Calculated properties

With ωB97X-D3(BJ), we obtain for gaseous NbO2Br⁻ (doublet, anion of: bromodioxoniobium) a ZPE of 0.164 eV.
Calculations on gaseous IrCl3 (name: iridium trichloride) with ωB97X-D3(BJ) yield a ZPE of 0.098 eV.